Calculated properties

Formula  Symmetry  Functional  Result
triclinic C₁₃H₆F₅NO₂  No. 2  r²SCAN+rVV10  ΔHf -0.51 eV per atom
CsMnIn2Cl5  I4/mcm  r²SCAN+U+rVV10  cesium electric field gradient (Vzz) -0.52 ×10²¹ V/m²; EFG asymmetry (Cs) 0.00; abs(CQ) for Cs 0.043 MHz; position of the highest-frequency peak in the cesium NQR spectrum 0.009 MHz; manganese electric field gradient (Vzz) -1.77 ×10²¹ V/m²; EFG asymmetry (Mn) 0.00
TlCuPO4  C2/c  r²SCAN shifted to the HSE06 gap  static index of refraction (electronic only) 1.88; high-frequency relative permittivity 3.52; n at 589 nm 1.93; birefringence in the long-wavelength limit 0.125; birefringence at 589 nm 0.150; νd 19
Sr3Sb2O  Cmcm  r²SCAN+rVV10  G-modulus 24.7 GPa; Young's modulus (Y) 62.0 GPa; Poisson's ratio 0.25; density 4.94 g/cc; bulk modulus B 41.0 GPa; A^U 0.34
Na3CrTi2S6  C2/m  r2SCAN  Cr 3d orbital occupancy per atom 4.7; EF-referenced center of mass of the occupied Cr 3d partial DOS -3.28 eV; Ti 3d orbital occupancy per atom 2.6; EF-referenced center of mass of the occupied Ti 3d partial DOS -3.01 eV; S 3p orbital occupancy per atom 4.9; EF-referenced center of mass of the occupied S 3p partial DOS -3.96 eV
TaMnRuPt  Pmmm  r2SCAN  Mn–Pt nearest-neighbor distance 2.68 angstrom; Ta–Ru nearest-neighbor distance 2.68 angstrom
Ca2YCu9  P63/mmc  r2SCAN  cell volume per atom 15.7 Å3/atom
monoclinic CsPdRu₂O₈  No. 12  r²SCAN shifted to the HSE06 gap  static index of refraction (electronic only) 3.45; high-frequency relative permittivity 11.9; n at 589 nm 2.30; birefringence in the long-wavelength limit 1.180; birefringence at 589 nm 0.615; E_onset (direct absorption, α = 1/μm) 1.17 eV
monoclinic HfTi₄Ir  No. 12  r2SCAN  Hf 5d orbital occupancy per atom 3.2; EF-referenced center of mass of the occupied Hf 5d partial DOS -2.04 eV; Ti 3d orbital occupancy per atom 2.9; EF-referenced center of mass of the occupied Ti 3d partial DOS -1.52 eV; Ir 5d orbital occupancy per atom 7.9; EF-referenced center of mass of the occupied Ir 5d partial DOS -3.69 eV
Sc4C2BiAs  P-6m2  r2SCAN  cell volume per atom 17.7 Å3/atom
tetragonal CsKNpO₄  No. 107  r2SCAN  hull distance 15 meV per atom; cohesive energy 5.16 eV per atom; density 5.75 g/cc; formation energy with SOC -2.729 eV per atom
HfBi  Pmmn  r²SCAN+rVV10  Bader volume averaged over Hf sites 18.8 Å³; Bader volume averaged over Bi sites 34.9 Å³
orthorhombic Pd₆Ag₅Au  No. 65  r2SCAN  cell volume per atom 16.0 Å3/atom
hexagonal YCd₂  No. 191  r2SCAN  magnetization 0.035 T; spin polarization at the Fermi level 25 %
K3TbSi3O8(OH)2  Pnma  r2SCAN  energy offset between the first and second valence bands 0.00 eV
hexagonal ScInAl  No. 187  r2SCAN  real part of the dielectric function at 633 nm 1.5; imaginary permittivity ε″ at 633 nm 18
Ca4Ga2N  I41/amd  r2SCAN  interband imaginary permittivity ε″ at 0.5 eV 3.9; interband imaginary permittivity ε″ at 0.75 eV 5.9; interband imaginary permittivity ε″ at 1 eV 9.9; interband imaginary permittivity ε″ at 1.25 eV 15; interband imaginary permittivity ε″ at 1.5 eV 19; interband imaginary permittivity ε″ at 2 eV 16
tetragonal TaPt₁₄Cu  No. 123  r2SCAN  interband ε2 averaged over 800–2500 nm 70
monoclinic La₄Ni₂Ga₅  No. 10  r2SCAN  lightness in the CIE L*a*b* color space 80; CIE a* -2; CIELAB b* 2; CIELAB chroma 3
tetragonal KSbBr₆  No. 84  r²SCAN+rVV10 shifted to the HSE06 gap  computed absorption onset relative to the band gap 0.25 eV; E_onset (direct absorption, α = 10/μm) 2.44 eV; direct contribution to the absorption coefficient at 589 nm 0.00 per μm; photovoltaic efficiency limit of a 0.5 μm film from direct optical transitions 14.7 %
V2O3F  Imma  HSE06  largest unsigned sphere-projected magnetic moment among vanadium sites 1.50 μB
K2Mo2O3(O2)4·4H2O  P-1  r2SCAN  average K Bader charge 0.90 e; average Mo Bader charge 2.76 e; average O Bader charge -0.82 e; average H Bader charge 0.63 e
monoclinic Ba₂PuPoO₆  No. 12  r2SCAN  electron mass in a direction 14° away from the perpendicular to the b–c plane 1.7 m0; electron effective mass at 14° from the c axis 5.2 m0; electron effective mass along [010] 5.5 m0
monoclinic La₆FeAg₂  No. 14  r2SCAN  Bader volume averaged over La sites 30.9 Å³; Bader volume averaged over Fe sites 21.8 Å³; Bader volume averaged over Ag sites 37.7 Å³